Simulation summary

[r2SCAN+rVV10] H-capped 4H-SiC(000-1), reaction NH2(g) + H* → NH3(g) (abstraction by a radical) at a surface C atom, cell area 0.98 nm² (remark: its k-points omit Γ, so the gap may be too wide): E_LUMO of the reacted slab vs. vacuum (any gas-phase product removed) = -2.99 eV
[r2SCAN+rVV10] (2×1) Si₀.₅Ge₀.₅(100) with one hydrogen atom chemisorbed on each atom of the surface dimers, etch step (*Ge)2(*SiH)Ge• + CH3Cl(g) → (*Ge)2(*SiH)GeCl + CH3(g) (the dangling bond taking Cl from CH3Cl), cell area 1.22 nm² (remark: its k-points omit Γ, so the gap may be too wide; one random arrangement of the alloy): slab LUMO energy vs. vacuum after reaction, with any gas-phase product removed = -3.72 eV
[HSE06-D3(BJ)//r2SCAN+rVV10] hydroxylated HfO₂(001) of the monoclinic phase, with 7.6 bridging OH groups per nm², reaction O-H* + O-Sn(NMe2)3* → (O)2Sn(NMe2)2* + HNMe2 (later ligand exchange; following O-H* + Sn(NMe2)4 → O-Sn(NMe2)3* + HNMe2; the grafted Sn is bonded to two O and one OH of the surface), cell area 1.06 nm²: E_LUMO of the reacted slab vs. vacuum (any gas-phase product removed) = -1.35 eV
[HSE06-D3(BJ)//r2SCAN+rVV10] hydroxylated α-Al2O3(0001), with 15.3 bridging OH per nm², reaction O-H* + O-Ga(OH)2* → (O)2Ga(OH)* + H2O (condensation; following O-H* + GaMe3 → O-GaMe2* + CH4 and then O-GaMe2* + H2O → O-GaMe(OH)* + CH4 and then O-GaMe(OH)* + H2O → O-Ga(OH)2* + CH4; the grafted Ga is bonded to one O and one OH of the surface), 1.37 nm² cell: E_LUMO of the reacted slab vs. vacuum (any gas-phase product removed) = -1.04 eV
[HSE06-D3(BJ)//r2SCAN+rVV10] amorphous SiO₂ surface with 4.1 OH groups per square nanometer, reaction O-H* + O-Mg(OH)* → (O)2Mg* + H2O (condensation; following O-H* + MgCp2 → O-Mg(C5H5)* + CpH and then O-Mg(C5H5)* + H2O → O-Mg(OH)* + CpH; the grafted Mg is bonded to one O and two OH of the surface), cell area 1.45 nm² (remark: one patch of a glass that a learned potential made; the starting surface has a lower form): E_LUMO of the reacted slab vs. vacuum (any gas-phase product removed) = -1.78 eV
[HSE06-D3(BJ)//r2SCAN+rVV10] C(100)-(2×1):H diamond with one H per dimer C, etch step (*C)2(*CH)CH + H2O(g) → (*C)2(*CH)C(OH) + H2(g) (H2O replacing H), cell area 1.01 nm² (remark: its k-points omit Γ, so the gap may be too wide): slab LUMO energy vs. vacuum after reaction, with any gas-phase product removed = -0.58 eV
[r2SCAN+rVV10] Ge(111), with one H on each top Ge atom, etch step (*Ge)GeH(OH)2 + H2O(g) → *GeH + GeH(OH)3(g) (H2O breaking the last Ge-Ge back bond), 1.25 nm² cell (remark: its k-points omit Γ, so the gap may be too wide): slab LUMO energy vs. vacuum after reaction, with any gas-phase product removed = -3.20 eV
[HSE06-D3(BJ)//r2SCAN+rVV10] β-Si₃N₄ (0001) slab, Si-H coverage 6.0 nm⁻² and NH coverage 6.0 nm⁻², etch step (*N)2(*NH)SiH + HF(g) + HF(g) → (*N)2SiHF···*NH2 + HF(g) (HF adding across the Si-N back bond (to *NH), with a second HF as the proton's relay), cell area 1.50 nm²: slab LUMO energy vs. vacuum after reaction, with any gas-phase product removed = -1.07 eV
[HSE06-D3(BJ)//r2SCAN+rVV10] Si(100)-(2×1), with one OH and one H on each dimer, and every OH on the same side of the row, reaction O-H* + AlMe2(OiPr) → O-AlMe(OiPr)* + CH4 (first ligand exchange), 1.18 nm² cell (remark: its k-points omit Γ, so the gap may be too wide): E_LUMO of the reacted slab vs. vacuum (any gas-phase product removed) = -2.94 eV